Simulation summary

crystal	symmetry	case	theory	remark	¹⁷⁷Hf principal hyperfine coupling constant (smallest in magnitude) [MHz]	hafnium-177 hyperfine interaction tensor eigenvalue with the middle absolute value [MHz]	principal component of A(¹⁷⁷Hf) with the largest absolute value [MHz]
monoclinic HfO2	P21/c	C on O's site next to W on Hf's site, charge -2, spin 1, on the O site with 4 Hf at a mean 2.20 Å, about C1 symmetry, nucleus: Hf with 7 O at 2.03 to 2.27 Å, 3.92 Å from the atom with the most spin	HSE06 hybrid DFT	hardly checked against measurements for such a metal; the isotropic part lacks core polarization	6.22	6.61	6.95